| Crystal | Case | Functional | Remark | Result |
|---|---|---|---|---|
| bare Si0.5Ge0.5(100), with buckled dimers (p(2×2)) | I atom (bonded to Si) of intact adsorbed SiH2I2, coverage 0.82 per nm² | r²SCAN ΔSCF on r²SCAN+rVV10 geometries | not checked against measurements; one random arrangement of the alloy; at best metastable, as a reacted form is lower; less sure, as electrons probably drifted into a level that the hole pulls down | I 3d5/2 binding energy shift relative to I bonded to Si in gas-phase SiH2I2 -0.94 eV; I 3d5/2 BE shift due to final-state effects, referenced to I bound to Si in SiH2I2 vapor -1.69 eV |
| bare anatase-phase TiO2 (101) substrate | I atom (bonded to Si, and to Ti of the surface; one of 2 alike) of intact adsorbed SiH2I2, coverage 0.86 per nm² | r²SCAN ΔSCF on r²SCAN+rVV10 geometries | not checked against measurements; at best metastable, as a reacted form is lower | I 3d5/2 binding energy shift relative to I bonded to Si in gas-phase SiH2I2 -0.43 eV; ΔBE_initial(I 3d5/2) vs. I bonded to Si in SiH2I2(g) 0.78 eV; I 3d5/2 BE shift due to final-state effects, referenced to I bound to Si in SiH2I2 vapor -1.21 eV |